Simulation summary

According to transition-state theory on rev-vdW-DF2//r2SCAN+rVV10 (no better than guessing on published processes), the initial uptake of bis(hexafluoroacetylacetonato)copper with no inhibitor on bare Ru(0001) versus amorphous Si<sub>3</sub>N<sub>4</sub> with 4.3 NH<sub>2</sub> and 4.3 NH per nm² (precursor at 10 Pa) (remark: this method missed its lab check on sticking probabilities; first steps on ideal surfaces, not a film's selectivity; one patch of a glass that a learned potential made; the limits are for a further step that takes 1 s or no time; the slab has a lower form; this approach missed its lab check on selectivity; uptake on Ru(0001) may be too high; uptake on Si3N4 may be too low) has a lower limit of log10 of the uptake-rate ratio Ru(0001)/Si<sub>3</sub>N<sub>4</sub> at 150 °C of 0.0 and an upper limit of the common logarithm of the uptake rate on Ru(0001) divided by that on Si<sub>3</sub>N<sub>4</sub>, 150 °C of 4.4.